HSE06 gives TaRu3 (Pm-3m) a density of states within about 0.2 eV of the Fermi level of 0.887 states/eV per atom and a mean Fermi velocity of 5.964 10⁵ m/s.
PET-MAD-S 1.6 (machine-learned potential) predicts that rhombohedral Hf2 In2 N1 (R-3m) has a lowest optical phonon at the zone centre (negative if imaginary) of 61.09 cm⁻¹.
PBEsol gives MnRu2Sn (P4/mmm) a magnetic moment of 0.78 μB/atom.
LAK predicts that tetragonal Fe1 Mn1 Si4 (P4/mmm) has a density of states within about 0.4 eV of the Fermi level of 0.343 states/eV per atom, a spin polarisation near the Fermi level of -13.28 % and a largest spin moment on one atom of 0.875 μB.
r2SCAN predicts that tetragonal Be1 Cd4 Se1 Te4 (I-4m2) (remark: without LO-TO splitting) has a highest zone-center phonon of 422 cm-1.
r2SCAN+SOC gives trigonal Al1 Mg1 Sn2 Y1 (P3m1) a formation energy of -0.41 eV/atom.
PET-OMat-S (machine-learned potential) gives monoclinic Cr1 Cu1 Te4 (P2/m) a volume of 26.6 Å³/atom.
PBEsol gives rhombohedral Ba1 F6 Sn1 (R-3m) a volume of 15.0 Å³/atom.
r2SCAN predicts that orthorhombic In1 Rb1 Se1 (Cmcm) (+2% uniaxial strain along [010], other dimensions held) has an energy relative to the unstrained cell of 1.818 meV/atom and a uniaxial stress, positive in tension of 0.824 GPa.
HSE06 gives EuPo (Fm-3m) (remark: doubtful) a calculated band gap of 1.12 eV.
HSE06 predicts that monoclinic Ag2 Rb2 S4 Th1 (C2/m) (on the lattice of K2Ag2ThS4) has a calculated smallest direct gap of 2.344 eV.
SCAN predicts that tetragonal Al4 Fe1 Pd3 (P4/mmm) (remark: doubtful: it includes the strain energy of another functional's geometry) has a formation energy of -0.86 eV/atom.
PBEsol predicts that trigonal Ga2 Pd2 Sc1 Zn1 (P-3m1) (remark: without LO-TO splitting) has a highest zone-center phonon of 231 cm-1.
In the lab, BaWO4 (tetragonal, I41/a) at ambient pressure shows a refractive index of 1.84 (at 1064 nm). r2SCAN predicts that scheelite-type BaWO4 (I41/a) (at 1.5 GPa) has a lowest optical phonon at the zone centre (negative if imaginary) of 61.58 cm⁻¹, a mean electronic relative permittivity of 3.322, a long-wavelength refractive index (mean over directions) of 1.823 and a birefringence (extraordinary less ordinary index) of 0.001.
PBEsol gives KInSe (Cmcm) a shear modulus (Hill average) of 13.33 GPa, a Young's modulus (Hill average) of 34.11 GPa, a Poisson's ratio (Hill average) of 0.280, a longitudinal speed of sound in a polycrystal of 3.227 km/s, a transverse speed of sound in a polycrystal of 1.785 km/s and an elastic Debye temperature of 188.8 K.
HSE06 predicts that orthorhombic As2 Ba1 Mg1 Sr1 (Cmc2_1) (at 1 GPa) has a calculated band gap of 1.50 eV.
HSE06 predicts that monoclinic Br1 Cl4 Cs2 I1 Th1 (Cm) has a volume of 40.0 Å³/atom.
r2SCAN+D3(BJ)-ATM gives triclinic Al1 Cd1 In1 Se3 Te1 (P1) an electron effective mass of 0.18 m_e.
mBEEF predicts that orthorhombic Fe2 Mn1 (Cmcm) (remark: doubtful: it includes the strain energy of another functional's geometry) has a formation energy of 0.48 eV/atom.
r2SCAN+rVV10+SOC gives rhombohedral Cl3 Cs1 (R-3m) a calculated smallest direct gap of 2.906 eV.
Experimentally, unstrained C (diamond, Fd-3m) has a smallest direct gap of 7.4 eV (300 K). HSE06 predicts that C (Fd-3m) (+4.5% shear strain between [110] and [001]) has a calculated smallest direct gap of 6.247 eV.
r2SCAN predicts that tetragonal Ag1 O4 V1 Zn1 (I-4) (-0.8% biaxial strain in the (100) plane) has a lowest optical phonon at the zone centre (negative if imaginary) of 64.81 cm⁻¹.
HSE06 predicts that cubic double perovskite Sr2AlTaO6 has a calculated smallest direct gap of 5.230 eV.
r2SCAN gives trigonal Ge1 In2 S1 Te2 (P3m1) a volume of 27.4 Å³/atom.
Stillinger-Weber (force field) predicts that trigonal S1 Te1 Zn2 (P3m1) has a lowest optical phonon at the zone centre (negative if imaginary) of 35.02 cm⁻¹.
PBEsol+D3 gives orthorhombic Au2 S3 Si1 (Cmc2_1) (on the lattice of Ag2SiS3) a calculated smallest direct gap of 1.779 eV.
r2SCAN+D4 predicts that orthorhombic Ga2 In3 Mg1 O8 (Imm2) has a volume of 12.2 Å³/atom.
AM05 predicts that trigonal Ge1 Te2 Y3 (P-3m1) has a formation energy of -1.27 eV/atom.
MACE-MPA-0 (machine-learned potential) gives MgAu2GeO4 (I-4) a lowest optical phonon at the zone centre (negative if imaginary) of -94.88 cm⁻¹.
In the lab, Ga0.25In0.75As (alloy, F-43m) shows a thermal conductivity of 0.08 W/(cm K) (polycrystal, 300 K). PBEsol gives rhombohedral As4 Ga1 In3 (R3m) a lowest optical phonon at the zone centre (negative if imaginary) of 35.48 cm⁻¹, a mean lattice thermal conductivity at 300 K of 13.84 W/(m K), a lattice thermal conductivity across the c axis at 300 K of 14.22 W/(m K) and a mean lattice thermal conductivity at 300 K with a single isotope of each element of 13.89 W/(m K).
PBEsol predicts that KGdTe2 (R-3m) (+1.6% uniaxial strain along [0001]) has a lowest optical phonon at the zone centre (negative if imaginary) of 84.89 cm⁻¹.
HSE06 gives hexagonal Au1 Ga1 V1 (P-62m) (on the lattice of VIrGa) a density of states within about 0.2 eV of the Fermi level of 0.275 states/eV per atom, a spin polarisation near the Fermi level of 55.85 % and a largest spin moment on one atom of 2.349 μB.